{"formula": "free-standing ZrO₂ slab (parent phase: antipolar orthorhombic Pbca, orientation: (210), cation layers: 7)", "case": "Miller indices referred to a 10.1 × 5.3 × 5.1 Å cell, clean surface", "xc": "r²SCAN+rVV10", "remark": "not checked against measurements; the k-mesh can miss a band edge", "electron affinity Eea of the termination with the higher vacuum energy, using the bulk conduction band edge [eV]": 2.02, "χ (bulk CBM, lower-E_vac side) [eV]": 1.89}
{"formula": "slab model of the orthorhombic Pbcn HfO₂ (011) surface (free-standing, 7 cation layers)", "case": "Miller indices referred to a 4.9 × 5.7 × 5.2 Å cell, clean surface", "xc": "one-shot HSE06 on r²SCAN+rVV10 orbitals and geometries", "remark": "not checked against measurements; the k-mesh can miss a band edge", "electron affinity from the bulk CBM, averaged over both surfaces [eV]": 2.12}
{"formula": "isolated slab with 5 metal-atom layers built from bulk P42/nmc Hf₀.₅Zr₀.₅O₂ in the (101) orientation", "case": "3 HCl adsorbed on each side of the slab per 45 Å² cell, Hf and Zr on alternating planes, indexed to a 3.6 × 3.6 × 5.2 Å bulk cell", "xc": "r²SCAN+rVV10", "remark": "not checked against measurements; it may have no barrier to the lower form; sensitive to the arrangement of H; only metastable; the k-mesh can miss a band edge", "electron affinity Eea of the termination with the higher vacuum energy, using the bulk conduction band edge [eV]": 4.10, "χ (bulk CBM, lower-E_vac side) [eV]": 3.73}